ωB97X-D3(BJ) predicts that an intermediate of the gas-phase reaction Ru(C2H5)Cp(CO)2 + Si(OH)(CH3)(OSiH3)2 → Ru(OSi(CH3)(OSiH3)2)Cp(CO)2 + C2H6 (singlet, in which the incoming O or N is bound to a CO's carbon, off the path; second reactant: a molecular model of a silanol beside a methyl; surface modeled: a low-k organosilicate) has a separation of the hydrogen and carbon atoms between which the reaction forms a bond of 1.15 Å and a Mayer bond order of the H–C bond formed in the reaction of 0.78.

ωB97X-D3(BJ) gives the transition state of the gas-phase protolysis YCp3 + HCl → YCp2Cl + CpH (via the spin-singlet route) a r_H–C (forming bond) of 1.52 Å and a Mayer bond order between the bond-forming H and C atoms of 0.29.

ωB97X-D3(BJ) gives the product complex of the gas-phase protolysis NiCp(NO) + HCOOH → Ni(HCOO)(NO) + CpH (singlet) (remark: spin-contaminated) a separation of the hydrogen and carbon atoms between which the reaction forms a bond of 1.10 Å and a Mayer bond order of the H–C bond formed in the reaction of 0.90.

ωB97X-D3(BJ) gives the pre-reaction complex of the gas-phase protolysis Ta(CH$_{3}$O)$_{2}$(CH$_{3}$)Cl$_{2}$ + CH$_{3}$OH → Ta(CH$_{3}$O)$_{3}$Cl$_{2}$ + CH$_{4}$ (spin singlet) a separation of the hydrogen and carbon atoms between which the reaction forms a bond of 2.30 Å and a Mayer bond order of the H–C bond formed in the reaction of 0.00.

ωB97X-D3(BJ) gives the transition state for conversion of B(CH$_{3}$)(OCH$_{3}$)$_{2}$ and CH$_{3}$OH into B(OCH$_{3}$)$_{3}$ and CH$_{4}$ by homogeneous vapor-phase protonolysis (via the spin-singlet route) a r_H–C (forming bond) of 1.43 Å and a Mayer bond order between the bond-forming H and C atoms of 0.39.

ωB97X-D3(BJ) gives the transition state of the gas-phase protolysis Pt(MeCp)(CH3)3 + PH3 → Pt(MeCp)(CH3)2(PH2) + CH4 (singlet path) a r_H–C (forming bond) of 1.58 Å and a Mayer bond order between the bond-forming H and C atoms of 0.28.

ωB97X-D3(BJ) predicts that the pre-reaction complex of the gas-phase protolysis Al(CH$_{3}$)$_{2}$F + HF → Al(CH$_{3}$)F$_{2}$ + CH$_{4}$ (spin singlet) has a separation of the hydrogen and carbon atoms between which the reaction forms a bond of 3.43 Å and a Mayer bond order of the H–C bond formed in the reaction of 0.00.